O2 adsorbed on Ru(10-15) precovered with 1.8 acac per nm², 1.69 nm² cell, acac: acetylacetonate
functional: r2SCAN+rVV10//rev-vdW-DF2
remark: the same calculation in rev-vdW-DF2 missed its lab check on clean surfaces; an adsorbed state may be short-lived; only a state on top of the layer, and a chemisorbed one may have been missed; it may split as it lands
adsorption energy, with more negative values meaning stronger binding: -0.15 eV

octafluorocyclobutane adsorbed on bare GaAs(110), associative (non-dissociative) adsorption at 0.74 nm⁻²
functional: HSE06-D3//r2SCAN+rVV10
remark: the same calculation in r2SCAN+rVV10 missed its lab check
E<sub>ad</sub> (negative values indicate attraction to the surface): -0.35 eV

Co(iPr-dad)2 adsorbed on Co/Si-terminated CoSi(100) precovered with 3.8 I per nm², 1.56 nm² cell, iPr-dad: 1,4-diisopropyl-1,4-diazabutadiene
functional: rev-vdW-DF2
remark: this method missed its lab check on clean surfaces; the search may have missed a lower arrangement of the layer
adsorption energy, with more negative values meaning stronger binding: -2.33 eV

HI adsorbed on Rh(111) precovered with 7.0 Cl per nm², 1.01 nm² cell
functional: rev-vdW-DF2
remark: this method missed its lab check on clean surfaces; an adsorbed state may be short-lived
adsorption energy, with more negative values meaning stronger binding: -0.37 eV
adsorption energy difference from the bare surface (positive if weaker): 0.39 eV

atomic I adsorbed on Si-terminated MnP-type RhSi(011) (axes b < a < c) precovered with 8.2 I per nm², 1.58 nm² cell
functional: r2SCAN+rVV10//rev-vdW-DF2
remark: the same calculation in rev-vdW-DF2 missed its lab check on clean surfaces; the layer rearranges into a higher form than its reference, and a lower one may exist
adsorption energy, with more negative values meaning stronger binding: -1.03 eV
adsorption energy difference from the bare surface (positive if weaker): 1.56 eV

GeH<sub>4</sub> adsorbed at the hydroxylated (111) facet of bixbyite-structured In<sub>2</sub>O<sub>3</sub> bearing 3.4 bridging OH groups per nm², associative (non-dissociative) adsorption at 0.56 nm⁻²
functional: HSE06-D3//r2SCAN+rVV10
remark: not checked against measurements
E<sub>ad</sub> (negative values indicate attraction to the surface): -0.47 eV

HNMe2 adsorbed on a free monolayer of MoSe2, associative (non-dissociative) adsorption at 0.66 nm⁻²
functional: ωB97M-V//r2SCAN+rVV10
remark: not checked against measurements
E<sub>ad</sub> (negative values indicate attraction to the surface): -0.43 eV

SiH<sub>2</sub>I<sub>2</sub> on Si<sub>0.5</sub>Ge<sub>0.5</sub>(100) with mixed Si–Ge dimers, OH on the Si end and H on the Ge end, on alternate sides of the row, associative (non-dissociative) adsorption at 0.82 nm⁻²
functional: HSE06-D3//r2SCAN+rVV10
remark: not checked against measurements; one random arrangement of the alloy; at best metastable, as a reacted form is lower in r2SCAN+rVV10
E<sub>ad</sub> (negative values indicate attraction to the surface): -0.73 eV

pyridine adsorbed on α-quartz SiO2(0001) with 9.7 F per nm², associative (non-dissociative) adsorption at 0.70 nm⁻²
functional: rev-vdW-DF2//r2SCAN+rVV10
remark: not checked against measurements
E<sub>ad</sub> (negative values indicate attraction to the surface): -0.66 eV

acetic acid adsorbed on fluorinated anatase TiO2(001), with 4.7 terminal F per nm², associative (non-dissociative) adsorption at 0.78 nm⁻²
functional: rev-vdW-DF2//r2SCAN+rVV10
remark: not checked against measurements; the real surface's reconstruction is left out
E<sub>ad</sub> (negative values indicate attraction to the surface): -1.18 eV

Ni(CO)4 adsorbed on Ni-terminated δ-Ni2Si(100) (axes b < a < c) precovered with 22.9 Ni per nm², surface cell area 1.05 nm²
functional: rev-vdW-DF2
remark: this method missed its lab check on clean surfaces; it may split as it lands
adsorption energy, with more negative values meaning stronger binding: -2.95 eV

Cl<sub>2</sub> on hydroxylated β-phase Ga<sub>2</sub>O<sub>3</sub>(010), 5.8 terminal and 5.8 bridging OH per nm², associative (non-dissociative) adsorption at 0.73 nm⁻²
functional: rev-vdW-DF2//r2SCAN+rVV10
remark: not checked against measurements
E<sub>ad</sub> (negative values indicate attraction to the surface): -0.45 eV

CH<sub>2</sub>CCHNH<sub>2</sub> on the θ-CuAl<sub>2</sub>(101) surface terminated by Al and Cu
functional: RPBE//rev-vdW-DF2
remark: the same calculation in rev-vdW-DF2 missed its lab check
adsorption energy, with more negative values meaning stronger binding: -1.13 eV
formation energy taking CH<sub>4</sub>(g), NH<sub>3</sub>(g) and H<sub>2</sub>(g) as reference states: 4.55 eV

BuSH adsorbed on bare monoclinic HfO2(-111), associative (non-dissociative) adsorption at 0.76 nm⁻²
functional: rev-vdW-DF2//r2SCAN+rVV10
remark: not checked against measurements
E<sub>ad</sub> (negative values indicate attraction to the surface): -1.16 eV

N<sub>2</sub>H<sub>4</sub> on the bare GaN(10-10) surface, associative (non-dissociative) adsorption at 1.01 nm⁻²
functional: r2SCAN+rVV10
remark: not checked against measurements
E<sub>ad</sub> (negative values indicate attraction to the surface): -2.15 eV

TiCpCl3 adsorbed on Si-terminated C54-TiSi2(111) precovered with 3.7 N(CH3)2 per nm², surface cell area 1.36 nm²
functional: r2SCAN+rVV10//rev-vdW-DF2
remark: the same calculation in rev-vdW-DF2 missed its lab check on clean surfaces
adsorption energy, with more negative values meaning stronger binding: -0.70 eV
adsorption energy difference from the bare surface (positive if weaker): -0.11 eV